With r2SCAN, we obtain for Sc9In2Al (space group P4/mmm) an electron occupation of the 3d subshell per scandium atom of 1.8, an EF-referenced center of mass of the occupied Sc 3d partial DOS of -1.07 eV, an electron occupation of the 5s subshell per indium atom of 1.2, an EF-referenced center of mass of the occupied In 5s partial DOS of -5.91 eV, an electron occupation of the 5p subshell per indium atom of 2.9 and an EF-referenced center of mass of the occupied In 5p partial DOS of -1.93 eV.
With r²SCAN shifted to the HSE06 gap, we obtain for Li2MgPuSe4 (space group P2/m) a RI (long-wavelength limit) of 2.73, a high-frequency dielectric constant ε∞ of 7.48, an index of refraction at 589 nm of 2.82, a birefringence in the long-wavelength limit of 0.352, a birefringence (λ = 589 nm) of 0.329 and a direct optical absorption onset E_onset at 1 μm⁻¹ of 1.42 eV.
Calculations on Ag3InGa8Se14 (space group Cm) with HSE06 yield a calculated band-gap energy of 2.49 eV.
With r2SCAN, we obtain for ZrTi (space group Pmc2_1) a nearest-neighbour Ti–Ti distance of 2.90 Å and a Zr–Ti nearest-neighbor distance of 2.95 Å.